First-principles data

CuP3O8 in C2/m | DSH | computed VBM–CBM gap: 6.88 eV
Hf2TiGe2 in P4/mbm, neutral N interstitial, 30-atom cell, from the pure elements | DFT (PBEsol) | formation energy: -3.30 eV
NiTa2Se6, bismuth substitutional on selenium (BiSe) (site 2 of 3) in a sheet, 1 in 18 | MS0 (remark: doubtful) | vacuum work function: 5.04 eV
Ba3TaN3 in Cmcm, #63 | r2SCAN meta-GGA | formation energy per atom: -1.02 eV atom⁻¹
ordered Ti3Te0.5Se0.5 in Pm-3, #200 | HSE06 hybrid DFT | formation energy per atom: -0.36 eV atom⁻¹
NbRh in P4/mmm, Li substituting for Nb, 1 in 16 | EV93 | DOS near EF (about ±0.4 eV): 0.871 states/eV per atom
Ba4PdCuZn2 in P-6m2, #187 | HSE06 hybrid DFT | DOS near EF (about ±0.4 eV): 0.736 states/eV per atom
ordered In0.25Al0.75As in P3m1, #156, (11-20) facet, 4.1 Å film | N12-SX | EA: 3.24 eV
Cu6ZnO8 in Fm-3m, Al substituting for Zn, 1 in 4 | r2SCAN+rVV10 | DOS near EF (about ±0.4 eV): 0.442 states/eV per atom
CrRuIrGa in F-43m, #216, (110) facet, 8.4 Å film | r2SCAN meta-GGA (remark: not the ground state; doubtful) | DOS near EF (about ±0.2 eV): 0.487 states/eV per atom | DOS spin polarization near EF: 17.86 % | maximum local spin moment: 2.909 μ_B
Ti4As3 in I-43d, #220, neutral titanium self-interstitial (Ti_i), 28-atom cell, As-rich | DFT-LDA (remark: doubtful: it includes the strain energy of another functional's geometry) | formation energy: 3.94 eV
H2MoO3Cl2 in Pmn21, W substituting for Mo, 1 in 4 | DFT-LDA (remark: doubtful: it includes the strain energy of another functional's geometry) | substitution energy: -0.56 eV
In3Ga2P2As3 in Cm, #8 | r2SCAN meta-GGA | CBM effective mass: 0.05 m₀
CuAu-ordered copper indium sulfide in P-4m2, #115, palladium substitutional on indium (PdIn), 1 in 8 | r2SCAN meta-GGA (remark: doubtful: the moment doesn't fit the electron count, so bands are partly filled on this k-mesh) | computed occupied-unoccupied gap: 0.000 eV
Al7P2As5 in Cm, #8, neutral missing arsenic atom (VAs) (site 4 of 5), 42-atom cell | r2SCAN+D3(BJ) | net spin magnetic moment per cell: 1 μ_B | maximum local spin moment: 0.097 μ_B
HgAl2S4 in I-4, Ge substituting for Al (site 2 of 2), 1 in 16 | r2SCAN meta-GGA | substitution energy: 3.46 eV
CaB2SiO6 in R-3, #148 | DD-r2SCANH | computed widest DOS gap near the Fermi level EF: 9.768 eV | computed occupied-unoccupied gap: 9.768 eV
Ba2CuZn in Amm2, (110) surface, 9.8 Å film | r2SCAN meta-GGA | average nearest-neighbor distance: 2.881 angstrom | geometric slab thickness excluding atomic radii: 8.402 angstrom | shortest interatomic distance: 2.490 angstrom
L10 NiPt in P4/mmm, Ag substituting for Ni, 1 in 16 | SOGGA (remark: doubtful: it includes the strain energy of another functional's geometry) | substitution energy: 0.88 eV
NbW3 in Fm-3m, #225, neutral niobium antisite on the tungsten site (NbW) (next to 4 Nb and 4 W), 32-atom cell | r2SCAN meta-GGA | mean radial displacement of the defect's first coordination shell (positive outward): 0.016 angstrom | greatest distance moved by any host atom: 0.019 angstrom
LiLa2FeO6 in R-3, Bi substituting for Li, 1 in 4 | r2SCAN meta-GGA (remark: not the ground state; doubtful) | net spin magnetic moment per cell: 16 μ_B
YbFe2 in P63/mmc, #194, cobalt substitutional on iron (CoFe) (site 1 of 2), 12.5% Co | PBEsol+SOC (remark: 4f moments left out) | DOS near EF (about ±0.4 eV): 1.196 states/eV per atom | net spin magnetic moment per cell: 13.35 μ_B | maximum local spin moment: 1.855 μ_B | maximum absolute site-resolved orbital moment m_orb: 0.074 μ_B
RuCu3Al4 in P4/mmm, #123, gallium substitutional on aluminum (GaAl), 1 in 16 | r2SCAN meta-GGA | substitution energy: 0.62 eV
VInO3 in R3c, #161 | TPSS | reflectance at 589 nm: 19.08 % | refractive index n (λ = 589 nm): 2.502 | k (589 nm): 0.322 | refractive index n (λ = 193 nm): 2.060 | k (193 nm): 1.423